the gas-phase dissociative ionization e⁻ + Te(SiMe3)2 → Te(SiMe3) + SiMe3⁺ + 2 e⁻
functional: B2GP-PLYP-D3(BJ)//ωB97X-D3(BJ)
remark: not checked against measurements
E_th (thermochemical, 0 K): 9.15 eV